r2SCAN run on Co2 Ga1 Mg1 (P4/mmm, No. 123) finished: interband contribution to ε2 at 0.5 eV = 41, interband contribution to ε2 at 0.75 eV = 21, interband contribution to ε2 at 1 eV = 22, interband contribution to ε2 at 1.25 eV = 22, interband contribution to ε2 at 1.5 eV = 30, interband contribution to ε2 at 2 eV = 20
r2SCAN shifted to the HSE06 gap run on La2(SeO4)3 (C2/c) finished: RI at 589 nm (4° from the c axis) = 1.72, nb(589 nm) = 1.74, refractive index n for 589 nm light polarised nearly normal to the b–c plane = 1.75
r2SCAN run on ordered CaMg0.5Zn4.5 (R-3m, No. 166) finished: 3d-projected local density of states at the Fermi level per eV per calcium atom = 0.57, 3d-projected local density of states at the Fermi level per eV per zinc atom = 0.008
r2SCAN run on LaMgSn6 (P4/mmm) finished: energy width ΔE of the hyperbolic window = 0.00 eV, interband ε2 averaged over 800–2500 nm = 90